Simulation summary

Q: What does r2SCAN on HSE06 geometries give for the scandium-manganese pair (Sc_Ga–Mn_Ga) in wurtzite gallium mononitride (charge 0, spin 2, about Cs symmetry, nucleus: Ga with 4 N at 1.92 to 1.95 Å, 3.22 Å from the atom with the most spin, mean of 2 alike)?
A: The CQ(⁶⁹Ga) is 2.99 MHz and the atomic spin population (Voronoi partitioning) is 0.014 electrons.